Crystal, Symmetry, Method, Computed bandgap [eV]
titanium niobium gallium carbide (TiNbGaC), P6̄m2, HSE06, 0.00